Calculated properties

intermetallic Pd2Tl3 in P-3m1, No. 164
functional: MACE-MPA-0 (machine-learned potential)
incompressibility: 54 GPa

HgZn3S3Te in R3m
functional: HSE06
volume: 23.4 Å^3/atom

intermetallic SrPdNiZn in R3m, No. 160
functional: r2SCAN
theoretical band gap Eg: 0.00 eV

PtTe5 (platinum telluride) in Cmmm, No. 65, 1.5 GPa
functional: LDA (VWN)
density of states within about 0.2 eV of the Fermi energy: 0.336 states/eV per atom

ordered K2Si0.5Ge0.5P2 in I222, No. 23, +2% uniaxial strain parallel to [001]
functional: PBEsol
volume: 27.5 Å^3/atom

Cs2SeF4Cl2 in I4/m, No. 87
functional: TPSS
directionally averaged hole effective mass (harmonic mean): 3.812 m_e

MgAl2Se4 (magnesium aluminum selenide) in Cccm, No. 66
functional: LDA
directionally averaged hole effective mass (harmonic mean): 0.732 m_e

Ag4CuNCl2 in Immm, No. 71
functional: r2SCAN
remark: without LO-TO splitting
highest phonon wavenumber at q = 0 (without LO–TO splitting): 802 cm⁻¹

intermetallic Ti3MoCuNi in I4/mmm, No. 139
functional: r2SCAN
density of states within about 0.4 eV of the Fermi energy: 1.045 states/eV per atom
highest Γ-point phonon frequency of the simulation cell: 290.5 cm⁻¹

intermetallic Ru3Zn in P4/mmm, No. 123
functional: PBEsol
stiffness matrix element C13: 213.4 GPa
stiffness matrix element C33: 290.5 GPa
stiffness matrix element C44: 164.8 GPa
VRH Poisson's ratio: 0.296
longitudinal sound velocity vl (polycrystalline): 6.027 km/s
polycrystalline transverse sound velocity: 3.242 km/s

intermetallic AuAg3 in I4/mmm, No. 139, (001)-plane biaxial strain: -3%
functional: MACE-MPA-0 (machine-learned potential)
remark: without LO-TO splitting
highest phonon wavenumber at q = 0 (without LO–TO splitting): 144 cm⁻¹

intermetallic TaFePtPd in I-4m2, No. 119, (001)-plane biaxial strain: +2%
functional: HSE06
volume: 15.2 Å^3/atom

hexagonal delafossite ScCuO2, -1% uniaxial strain parallel to [1-100]
functional: r2SCAN+D3(BJ)-ATM
E(ε) − E(0): 0.748 meV atom⁻¹
σ (uniaxial, tension positive): -1.900 GPa

Ba3MgO4 (barium magnesium oxide) in P63/mmc, No. 194
functional: PET-OMat-S (machine-learned potential)
highest Γ-point phonon frequency of the simulation cell: 448.3 cm⁻¹

intermetallic Hg7Sn in Fm-3m, No. 225
functional: PBEsol
remark: without LO-TO splitting
highest phonon wavenumber at q = 0 (without LO–TO splitting): 97 cm⁻¹

Li2SrSiS4 in I-42m, No. 121
functional: PET-MAD-S 1.6 (machine-learned potential)
stiffness matrix element C44: 28.09 GPa
VRH Poisson's ratio: 0.260
longitudinal sound velocity vl (polycrystalline): 5.609 km/s
polycrystalline transverse sound velocity: 3.195 km/s
Debye characteristic temperature from elastic data: 386.9 K

intermetallic SrPt2Hg3 in P6/mmm, No. 191
functional: HSE06
lowest Γ-point phonon frequency excluding acoustic modes (imaginary reported as negative): 28.62 cm⁻¹

CaPbF6 (calcium lead fluoride) in R-3, No. 148
functional: LDA
remark: doubtful: it relaxed to a cell whose proportions differ from the given one's by over 8%
formation energy: -2.84 eV atom⁻¹

intermetallic La2ScAg3 in P4/mmm, No. 123
functional: mBEEF
volume: 24.8 Å^3/atom

Hg3STe2 in Cc
functional: PBEsol
Debye characteristic temperature from elastic data: 143.3 K

Nb4Rh4Sn3Sb in P-43m, +1% biaxial strain in the (111) plane, other dimensions held
functional: r2SCAN
remark: without LO-TO splitting
highest phonon wavenumber at q = 0 (without LO–TO splitting): 213 cm⁻¹

NaLa2TlTe4 (sodium lanthanum thallium telluride) in P2/m, No. 10
functional: AM05
lowest Γ-point phonon frequency excluding acoustic modes (imaginary reported as negative): 35.63 cm⁻¹

LaAuZn2Ge (lanthanum gold zinc germanide) in I4mm, No. 107
functional: PBEsol
density of states within about 0.2 eV of the Fermi energy: 0.410 states/eV per atom
G_VRH: 37.91 GPa
modulus of elasticity (Hill average): 100.1 GPa
stiffness matrix element C11: 145.5 GPa
stiffness matrix element C12: 52.03 GPa
stiffness matrix element C13: 78.71 GPa

Mg2CdZnSe4 in Cm
functional: BLYP+D3
formation energy: -1.14 eV atom⁻¹